Simulation summary

1. LiMo6S8 (space group R-3), (21-31) surface: DFT (r2SCAN) (remark: perhaps lowered by a distortion) surface formation energy 0.53 J/m2
2. cubic MgSe4Sm2(100) surface (space group Fd-3m): r2SCAN+rVV10 (remark: may be polar) surface formation energy 0.79 J/m2